Calculated properties

Crystal & Space group & Method & Remark & Result \\
\hline
Cu2BeO3 & P-4m2 & r2SCAN+U & not an altermagnet & spin polarisation of the current along its most favourable direction 0.00 %; largest altermagnetic band splitting 0.00 eV; average altermagnetic spin splitting 0.000 eV \\
ThCo & I41/amd & r2SCAN meta-GGA & not an altermagnet & spin polarisation of the current along its most favourable direction 0.00 %; largest altermagnetic band splitting 0.00 eV; average altermagnetic spin splitting 0.000 eV \\
SnV2O5 & C2/c & r2SCAN+U & not an altermagnet & spin polarisation of the current along its most favourable direction 0.00 %; largest altermagnetic band splitting 0.00 eV; average altermagnetic spin splitting 0.000 eV \\
rock-salt NiO & - & r2SCAN+U & - & spin polarisation of the current along its most favourable direction 0.00 %; largest altermagnetic band splitting 0.00 eV; average altermagnetic spin splitting 0.000 eV \\
titanium technetium oxide TiTcO4 & C2/m, no. 12 & r2SCAN+U & not an altermagnet & spin polarisation of the current along its most favourable direction 0.00 %; largest altermagnetic band splitting 0.00 eV; average altermagnetic spin splitting 0.000 eV \\
Dy-Fe-Ga compound DyFe6Ga6 & Immm, no. 71 & r2SCAN meta-GGA & not an altermagnet & spin polarisation of the current along its most favourable direction 0.00 %; largest altermagnetic band splitting 0.00 eV; average altermagnetic spin splitting 0.000 eV \\
cobalt manganese fluoride CoMnF6 & P-1, no. 2 & r2SCAN+U & not an altermagnet & spin polarisation of the current along its most favourable direction 0.00 %; largest altermagnetic band splitting 0.00 eV; average altermagnetic spin splitting 0.000 eV \\
Ga2Co2Mn2YGe2 & I4mm, no. 107 & r2SCAN meta-GGA & not an altermagnet & spin polarisation of the current along its most favourable direction 0.00 %; largest altermagnetic band splitting 0.00 eV; average altermagnetic spin splitting 0.000 eV \\
indium vanadium iodide InVI3 & Pnma, no. 62 & r2SCAN+U+rVV10 & not an altermagnet & spin polarisation of the current along its most favourable direction 0.00 %; largest altermagnetic band splitting 0.00 eV; average altermagnetic spin splitting 0.000 eV \\
manganese oxide Mn2O3 & C2/c, no. 15 & r2SCAN+U & - & spin polarisation of the current along its most favourable direction 0.00 %; largest altermagnetic band splitting 0.00 eV; average altermagnetic spin splitting 0.000 eV; energy of the lowest non-altermagnetic order relative to the lowest altermagnetic order -45.5 meV per magnetic atom \\
Zr2Mn2YLi3N6 & Pc, no. 7 & r2SCAN meta-GGA & not an altermagnet & spin polarisation of the current along its most favourable direction 0.00 %; largest altermagnetic band splitting 0.00 eV; average altermagnetic spin splitting 0.000 eV \\
copper vanadium oxide CuV2O6 & P-1, no. 2 & r2SCAN+U & not an altermagnet & spin polarisation of the current along its most favourable direction 0.00 %; largest altermagnetic band splitting 0.00 eV; average altermagnetic spin splitting 0.000 eV \\